First-principles data

La2Cu2Zn15 (R-3m); r²SCAN; spectral width of the indefinite-permittivity range 0.00 eV; mean ε2 over 800–2500 nm (interband only, no Drude term) 52
GeHf3Ru3Si2 (No. 189); r²SCAN; absorption cross section per unit volume of a small sphere in water from 400 to 700 nm 11 μm²/μm³; absorption cross section per unit volume of a small sphere in water from 700 to 1350 nm 5.3 μm²/μm³